First-principles data

low-density amorphous InGaZnO4 (4.75 g/cm³), hydroxyl's O at interstitial H (charge +1) by HSE06 on r²SCAN geometries (remark: such values missed their lab check; a learned potential made the glass; some sites aren't minima in HSE06; some sites include a lasting rearrangement of the glass) → size of the quadrupole coupling C_Q of ¹⁷O (mean over 33 sites) 5.91 MHz, size of the quadrupole coupling C_Q of ¹⁷O (lowest of 33 sites) 3.72 MHz, size of the quadrupole coupling C_Q of ¹⁷O (highest of 33 sites) 8.00 MHz, scatter (1σ) of the size of the quadrupole coupling C_Q of ¹⁷O (over 33 sites) 1.09 MHz